Calculated properties

According to r2SCAN on HSE06 geometries, N on B's site next to interstitial H in h-BN (P63/mmc) (at the measured lattice, charge -2, spin 1/2, about C1 symmetry, nucleus: N with 1 N at 1.35 Å and 2 B at 1.44 to 1.51 Å, 1.35 Å from the atom with the most spin) (remark: in a test radical the isotropic part was over 25% off the all-electron value) has an isotropic ¹⁴N hyperfine coupling a of 51.5 MHz and an axial ¹⁴N hyperfine coupling b (A∥ = a + 2b) of 21.0 MHz.
According to DD-PBE0 on HSE06 geometries, a silicon–vacancy defect pair (Si_Al–Vac_Al) in aluminium nitride (charge +1, spin 3/2, about C1 symmetry, nucleus: N with 3 Al at 1.87 to 1.89 Å, 3.52 Å from the atom with the most spin, mean of 2 alike) (remark: the ground state is unsure) has an isotropic ¹⁴N hyperfine coupling a of 8.96 MHz, an axial ¹⁴N hyperfine coupling b (A∥ = a + 2b) of 12.4 MHz, a quadrupole coupling eQVzz/h of ¹⁴N of 5.50 MHz and a net spin on the atom (in its Voronoi cell) of 0.823 electrons.
According to DD-PBE0 on HSE06 geometries, a lithium–phosphorus defect pair (Li_Ga–P_N) in gallium mononitride (charge +1, spin 1/2, about C1 symmetry, nucleus: N with 1 P at 1.75 Å, 2 Ga at 1.99 to 2.00 Å and 1 Li at 2.00 Å, 1.75 Å from the atom with the most spin) (remark: this charge is never the stable one) has an isotropic ¹⁴N hyperfine coupling a of 1.67 MHz, an axial ¹⁴N hyperfine coupling b (A∥ = a + 2b) of 3.49 MHz, a quadrupole coupling eQVzz/h of ¹⁴N of 2.99 MHz and a net spin on the atom (in its Voronoi cell) of 0.061 electrons.